Computed values

* CoSi(100) on top of Ru(0001), coincidence cell 3: r²SCAN+rVV10 separation work 4.25 J m-2, d$_{min}$ (film–substrate) 2.28 Å, contact potential difference Φ(CoSi) − Φ(Ru) -0.588 eV
* PbRe2O6 (space group R-3m): r²SCAN E$_{form}$ -1.63 eV atom⁻¹
* vertical PbO/PtTeS heterostructure of monolayers: HSE06 with r²SCAN's spin-orbit shift (remark: unreliable, as it has next to no gap) calculated E$_g$(PtTeS) 1.23 eV, calculated E$_g$(PbO) 3.56 eV
* Sr$_2$Ge(010) on top of rhombohedral Al$_2$O$_3$(0001), coincidence cell 2: r²SCAN+rVV10 separation work 2.15 J m-2, d$_{min}$ (film–substrate) 2.36 Å, potential step due to the interface dipole 1.63 eV
* TiSi(001) on top of Rh(100): r²SCAN+rVV10 separation work 4.65 J m-2, d$_{min}$ (film–substrate) 2.26 Å, contact potential difference Φ(TiSi) − Φ(Rh) -1.20 eV
* NbO(100) on top of Ru(10$\bar{1}$0), coincidence cell 2: r²SCAN+rVV10 separation work 5.16 J m-2, d$_{min}$ (film–substrate) 2.30 Å, contact potential difference Φ(NbO) − Φ(Ru) -1.46 eV
* P6/mmm TaB2(0001) on R-3m Sr3V2O8(0001): r²SCAN+rVV10 d$_{min}$ (film–substrate) 2.08 Å, potential step due to the interface dipole 4.30 eV
* TiN(100) on top of B$_6$As(10$\bar{1}$1): r²SCAN+rVV10 d$_{min}$ (film–substrate) 2.31 Å, potential step due to the interface dipole -2.93 eV
* Si$_3$Ge(112) [diamond structure (110)]/Zn$_2$V$_2$O$_7$(021) heterointerface: r²SCAN+rVV10 with HSE06 band edges valence band offset ΔE$_v$ (positive if lower in Zn$_2$V$_2$O$_7$) 2.90 eV, conduction band offset ΔE$_c$ (positive if lower in Zn$_2$V$_2$O$_7$) 0.273 eV
* Pna21 MgGeN2(120) on Cmcm KCuO2(110): r²SCAN+rVV10 with HSE06 band edges valence band offset ΔE$_v$ (positive if lower in KCuO$_2$) 1.27 eV, conduction band offset ΔE$_c$ (positive if lower in KCuO$_2$) 2.49 eV
* CsPbF$_3$(110) on top of GaAs(110): r²SCAN+rVV10 separation work 0.592 J m-2, d$_{min}$ (film–substrate) 1.91 Å, potential step due to the interface dipole -1.98 eV
* Si$_3$Ge(112) [diamond structure (110)] on top of SnO(001), coincidence cell 2: r²SCAN+rVV10 separation work 0.864 J m-2, d$_{min}$ (film–substrate) 2.59 Å, potential step due to the interface dipole 0.807 eV
* KBiS$_2$(10$\bar{1}$4)/orthorhombic BaTiO$_3$(010) heterointerface: r²SCAN+rVV10 with HSE06 band edges valence band offset ΔE$_v$ (positive if lower in BaTiO$_3$) 1.87 eV, conduction band offset ΔE$_c$ (positive if lower in BaTiO$_3$) 0.0506 eV
* PbS(110) on top of RuAl$_2$(001): r²SCAN+rVV10 separation work 1.27 J m-2, d$_{min}$ (film–substrate) 2.39 Å, potential step due to the interface dipole -0.673 eV
* F-43m ZnS(110) on P63/mmc BN(0001): r²SCAN+rVV10 with HSE06 band edges valence band offset ΔE$_v$ (positive if lower in BN) 0.00735 eV, conduction band offset ΔE$_c$ (positive if lower in BN) -2.11 eV
* P-6m2 NbN(10-10) on R-3m B6As(10-11): r²SCAN+rVV10 (remark: this method failed a lab check: work of separation) separation work 1.82 J m-2
* a-SiO$_2$/a-HfO$_2$ (oxide layer: 75% Sr + 25% Ge): r²SCAN (remark: a learned potential made the glass) threshold voltage shift -0.923 V, extra thickness 2.52 Å, energy per cation with respect to the bulk crystalline oxide -0.871 eV
* Bi$_2$Se$_3$O$_{10}$(110) on top of hexagonal MoS$_2$(0001): r²SCAN+rVV10 separation work 0.198 J m-2, d$_{min}$ (film–substrate) 2.96 Å, potential step due to the interface dipole -0.0221 eV
* P-4m2 AlGaAs2(100) [zincblende (110)] on Fm-3m TmN(100): r²SCAN+rVV10 with HSE06 band edges (remark: 4f levels left out) valence band offset ΔE$_v$ (positive if lower in TmN) 0.657 eV, conduction band offset ΔE$_c$ (positive if lower in TmN) 1.47 eV
* P21 HfZrO4(10-2) [ferroelectric hafnia (210)] on C2/c Ta2O5(100): r²SCAN+rVV10 separation work 2.10 J m-2, d$_{min}$ (film–substrate) 1.99 Å, potential step due to the interface dipole -1.72 eV
* SrO(100)/hexagonal CdSe(11$\bar{2}$0) heterointerface: r²SCAN+rVV10 with HSE06 band edges valence band offset ΔE$_v$ (positive if lower in CdSe) -0.433 eV, conduction band offset ΔE$_c$ (positive if lower in CdSe) 2.88 eV
* P63/mmc Sm(0001) on Ibam SiS2(100): r²SCAN+rVV10 d$_{min}$ (film–substrate) 2.74 Å, potential step due to the interface dipole -0.942 eV
* SrF$_2$(110) on top of InGaP$_2$(100) [zincblende (110)]: r²SCAN+rVV10 separation work 0.753 J m-2, d$_{min}$ (film–substrate) 2.28 Å, potential step due to the interface dipole -2.19 eV
* vertical Mo$_{0.25}$W$_{0.75}$Te$_2$/PtSeS heterostructure of monolayers: r²SCAN+rVV10 with HSE06 band edges (remark: this method failed a lab check: barrier for holes) valence band offset ΔE$_v$ (positive if lower in Mo$_{0.25}$W$_{0.75}$Te$_2$) -1.73 eV